compound	symmetry	case	theory	remark	result
gaseous SnClBr3⁻	-	doublet, anion of: tribromochlorotin	ωB97X-D3(BJ)	-	zero-point energy 0.076 eV; lowest harmonic wavenumber 21 cm-1; highest harmonic wavenumber 328 cm-1
β-trisilicon tetranitride	P63/m	Au at an interstitial site (Au_i), ground-state structure at each charge state q	DFT-r2SCAN	not checked against measurements	lowest principal value of the elastic dipole (positive if it expands the crystal) (charge +1, Fermi level at the valence band top) 3.9 eV; middle principal value of the elastic dipole (positive if it expands the crystal) (charge +1, Fermi level at the valence band top) 9.5 eV; highest principal value of the elastic dipole (positive if it expands the crystal) (charge +1, Fermi level at the valence band top) 9.5 eV
alpha-SnO	P4/nmm	interstitial H	r2SCAN+rVV10 with HSE06 band edges	a further charge may be stable; this method missed its lab check	highest stable charge 1 e; lowest stable charge 0.00 e
water-solvated [MoOCl2(H2O)3] complex	-	distorted octahedral structure, 2S + 1 = 1	ωB97M-V/SMD//B3LYP-D4 with no outer waters	-	HOMO energy -7.676 eV; LUMO energy (may be a diffuse state) 0.523 eV; continuum solvation energy -136.9 kJ/mol; dipole moment 9.25 D